Calculated properties

Crystal; Symmetry; Method; Singlet–triplet energy gap ΔE_ST [meV]; BSE-calculated electron–hole binding energy of the lowest-lying spin-singlet exciton [eV]; Energy of the first bright exciton relative to the lowest singlet exciton [meV]; Energy difference ΔE between the first non-dark singlet state and the lowest singlet state [meV]
Ti₄K₂O₉; C2/m; the Bethe-Salpeter equation (on r2SCAN's bands); 55.8; 1.104; 270; 0.000